Calculated properties

crystal; space group; method; remark; E_form [eV atom⁻¹]
orthorhombic Hg4CdSeS3Te; C222, #21; PET-OMat-S (machine-learned potential); -; -0.2
tetragonal ZnPt2MgSr; I-4m2, #119; r2SCAN+SOC; doubtful: it includes the strain energy of another functional's geometry; -0.8